Simulation summary

* freestanding (112)-oriented tetragonal Hf0.5Zr0.5O2 (P42/nmc) thin film with a thickness of 8 cation layers, Miller indices referred to a 3.6 × 3.6 × 5.2 Å cell, alternating Hf and Zr planes, 1 O replaced by NH per 37 Å² cell on each surface: r2SCAN+rVV10 (remark: not checked against measurements; it may have no barrier to the lower form; only metastable) Δd_1,2/d_bulk (cation layers counted from the surface, average of both surfaces) -15.7 %, Δd_2,3/d_bulk (cation layers counted from the surface, average of both surfaces) 5.4 %, Δd_3,4/d_bulk (cation layers counted from the surface, average of both surfaces) 0.6 %, Δd_4,5/d_bulk (cation layers counted from the surface, average of both surfaces) -0.2 %
* slab model of the monoclinic HfO2 (110) surface (P21/c, free-standing, 8 cation layers), HCl uptake: 3 per 38 Å² per face: r2SCAN+rVV10 (remark: not checked against measurements) Δd_1,2/d_bulk (cation layers counted from the surface, average of both surfaces) 6.2 %, Δd_2,3/d_bulk (cation layers counted from the surface, average of both surfaces) -3.0 %, Δd_3,4/d_bulk (cation layers counted from the surface, average of both surfaces) 3.1 %, Δd_4,5/d_bulk (cation layers counted from the surface, average of both surfaces) -1.5 %
* unsupported monoclinic θ-Al2O3(010) film (C2/m, 12 cation layers), indices in the a, b, c = 11.8, 2.9, 5.6 Å setting, adsorbate-free: r2SCAN+rVV10 (remark: this method missed its lab check) Δd_1,2/d_bulk (cation layers counted from the surface, average of both surfaces) 13.9 %, Δd_2,3/d_bulk (cation layers counted from the surface, average of both surfaces) -3.4 %, Δd_3,4/d_bulk (cation layers counted from the surface, average of both surfaces) 1.7 %, Δd_4,5/d_bulk (cation layers counted from the surface, average of both surfaces) -0.8 %, Δd_5,6/d_bulk (cation layers counted from the surface, average of both surfaces) 0.4 %, Δd_6,7/d_bulk (cation layers counted from the surface, average of both surfaces) -0.3 %